rev-vdW-DF2 gives the band of the Si-O stretch of OH bonded to Hf and Si (one mode per cell) at the reacting site after the step O-Hf(OMe)3* + H2O → O-Hf(OH)(OMe)2* + MeOH (earlier: Hf(OMe)4 monomer binds at O-H and loses OMe as MeOH) on SiO2(101) (α-cristobalite, 4.9 single silanols/nm²) (1.6 nm² per periodic cell) (remark: such values missed their lab check in r2SCAN+rVV10; the product may have lower forms) a harmonic frequency of 823 cm^-1.